a-HfO2 with an OH site density of 6.7 sites/nm², reaction [C2H5O]* + Hf(OtBu)4 → OtBu* + [C2H5O]Hf(OtBu)3 (Hf(OtBu)4 = tetrakis(tert-butoxo)hafnium) at a full inhibitor layer of ethanol (bound by EtOH + OH* → C2H5O* + H2O; 5.9 per nm²), lateral cell area: 1.19 nm² / HSE06-D3(BJ)//r2SCAN+rVV10 (remark: not checked against measurements; from a constrained structure, not a true saddle; one patch of a glass that a learned potential made; the constraint may raise the top) / apparent activation energy relative to the separated reactants: 2.07 eV